Computed values

DFT (PBE) predicts that Sr2HfTiO6 (P4/mmm) (at 10 GPa) has a change in volume of -5.278 %.
DFT (PBEsol) predicts that MnFeNi6 (P4/mmm, #123) (under 2.5 GPa) has a change in volume of -1.152 %.
DFT (PBE) predicts that TiBiFe2O6 (R3, #146) (under 9 GPa) has a change in volume of -5.721 %.
DFT (PBE) gives ordered Sn0.2Ge0.8Te (I4/mmm, #139) (under 4 GPa) a change in volume of -7.113 %.